Calculated properties

Q: What does GGA-PBEsol give for BAs in F-43m (under a constant hydrostatic tension of 2 GPa, in shear on (111) along [11-2], other stresses relaxed, stress and strain counted from the hydrostatic state)?
A: The Cauchy shear stress at 42% shear strain is 18.4 GPa, the Cauchy shear stress at 45.5% shear strain is 18.3 GPa, the Cauchy shear stress at 49% shear strain is 18.4 GPa, the Cauchy shear stress at 52.5% shear strain is 18.2 GPa and the Cauchy shear stress at 56% shear strain is 18.0 GPa.